Calculated properties

compound, symmetry, case, functional, result
MnAs₂Se₂, P-3m1, -, DFT (LDA), net spin moment 0.42 μB per atom
SmTi₂GaN, P4/mmm, under an applied pressure of 3 GPa, PET-OMat-S (machine-learned potential), average volume per atom 16.7 Å³ per atom
LuPtC₂, P4/nmm, -, DFT-HSE06, calculated band gap 0.00 eV
C₃H₅N₃O₈, Cmc2₁, -, GW (G0W0@r²SCAN), calculated band gap 7.49 eV
W₂Mo₂SeTe₇, P3m1, "uniaxial [1-100] strain of +2%, laterally clamped", r²SCAN+rVV10, average nearest-neighbor distance 2.699 Å; minimum distance from Se to its nearest neighbors 2.576 Å; maximum first-shell Se–neighbour separation r_max 2.592 Å
Li₇Mg₅Ni₄Ag₂, Cm, -, HSEsol, D(E) averaged from about 0.4 eV below to about 0.4 eV above E_F 0.316 states/eV per atom
MnTiSb2, P-3m1, -, HSE12, net spin moment 1.22 μB per atom
Ga₂AlAs₃, Cmc2₁, ordered Cmc21 structure with 33% unlike-atom pairs, MACE-MPA-0 (machine-learned potential), average volume per atom 23.6 Å³ per atom
SrLiAs, P6₃/mmc, -, DFT-PBEsol, average electron effective mass 0.40 mₑ
stannite copper zinc germanium selenide, -, +1% (100) biaxial strain, OFR2, elastic strain energy 0.736 meV/atom; average of the two in-plane principal stresses (tension taken as positive) 0.771 GPa
SrPb₄Se₄S, Immm, -1% (100) biaxial strain, PET-MAD-S 1.6 (machine-learned potential), average volume per atom 28.9 Å³ per atom
Rh₅RuAl₆, Cmmm, -, DFT-HSE06, formation energy from the elements -1.33 eV per atom